RPBE-D3//r2SCAN+rVV10 predicts that PH3 adsorbed on Ge(111), with one Cl on each top Ge atom (coverage 0.80 per nm², intact) (remark: not checked against measurements) has an E_ads (negative for stable adsorption) of -0.15 eV.
HSE06-D3//r2SCAN+rVV10 gives ZrCl4 on GaN(0001) where there are three F to every four outermost Ga atoms (molecular adsorption, coverage 0.95 nm⁻²) (remark: not checked against measurements; the slab has an unscreened polarization field; a bond of the surface opens) an E_ads (negative for stable adsorption) of -3.26 eV.
optB88-vdW//rev-vdW-DF2 predicts that SiH3Cl adsorbed on Ni-terminated δ-Ni2Si(100) (axes b < a < c) precovered with 13.4 Si per nm² (1.05 nm² cell) (remark: the same calculation in rev-vdW-DF2 missed its lab check on clean surfaces) has an adsorption energy (negative values indicate binding) of -0.46 eV.
rev-vdW-DF2 predicts that Ti(N(CH3)2)2Cl2 adsorbed on Al-terminated Al3Ti(110) precovered with 5.0 C2H5 per nm² (supercell area of 1.4 nm²) (remark: this method missed its lab check on clean surfaces) has an adsorption energy (negative values indicate binding) of -0.52 eV.
RPBE-D3//r2SCAN+rVV10 gives Si2Cl6 adsorbed on fluorinated rutile SnO2(110), with 4.7 terminal F and 4.7 bridging F per nm² (coverage 0.78 per nm², intact) (remark: not checked against measurements; depends on the slab's thickness; at best metastable, as a reacted form is lower in r2SCAN+rVV10) an E_ads (negative for stable adsorption) of -0.42 eV.
r2SCAN+rVV10//rev-vdW-DF2 gives Al(CH3CH(CH2)CH3)2F adsorbed on the aluminum-terminated (110) face of D0₂₃-type ZrAl3 (remark: the same calculation in rev-vdW-DF2 missed its lab check; some starts fell apart, so it may be short-lived) an adsorption energy (negative values indicate binding) of -1.98 eV and a ΔE_form (ref. Al(s), CH4(g), HF(g), H2(g)) of 2.44 eV.
rev-vdW-DF2 predicts that O3 adsorbed on Ru(10-15) precovered with 1.2 dmpd per nm² (1.69 nm² cell, dmpd: 2,4-dimethylpentadienyl) (remark: this method missed its lab check on clean surfaces; an adsorbed state may be short-lived; it may split as it lands) has an adsorption energy (negative values indicate binding) of -4.08 eV.
ωB97M-V//r2SCAN+rVV10 gives SiH2Cl2 on the clean rutile GeO2(110) surface (molecular adsorption, coverage 0.93 nm⁻²) (remark: not checked against measurements; depends on the slab's thickness; at best metastable, as a reacted form is lower in r2SCAN+rVV10) an E_ads (negative for stable adsorption) of -0.94 eV.
r2SCAN+rVV10//rev-vdW-DF2 gives adsorbed TaI5 on Si-terminated TaSi2(10-12) carrying 6.5 pre-adsorbed I per nm² (supercell area of 1.53 nm²) (remark: the same calculation in rev-vdW-DF2 missed its lab check on clean surfaces; the surface itself rearranges; an adsorbed state may be short-lived; it may split as it lands; the search may have missed a lower arrangement of the layer) an adsorption energy (negative values indicate binding) of -0.80 eV.
rev-vdW-DF2 gives SiH3N(CH3)2 adsorbed on Si-terminated MnP-type RhSi(011) (axes b < a < c) precovered with 3.8 CH2CHCH2 per nm² (1.58 nm² cell) (remark: this method missed its lab check on clean surfaces; the layer rearranges into a higher form than its reference, and a lower one may exist; an adsorbed state may be short-lived; it may split as it lands; the layer has a lower arrangement that the search missed) an adsorption energy (negative values indicate binding) of -0.66 eV and an adsorption energy difference from the bare surface (positive if weaker) of 1.10 eV.
RPBE//rev-vdW-DF2 predicts that adsorbed SiH3N(CH3)2 on the Si-terminated (110) surface of Mo3Si at a preadsorbed Si coverage of 8.9 atoms nm⁻² (supercell area of 1.35 nm²) (remark: the same calculation in rev-vdW-DF2 missed its lab check on clean surfaces) has an adsorption energy (negative values indicate binding) of 0.22 eV.
rev-vdW-DF2 gives AlCl3 adsorbed on Al/Ni-terminated NiAl(110) precovered with 3.2 CH2CHCH2 per nm² (0.94 nm² cell) (remark: this method missed its lab check on clean surfaces) an adsorption energy (negative values indicate binding) of -1.89 eV and an adsorption energy difference from the bare surface (positive if weaker) of -0.20 eV.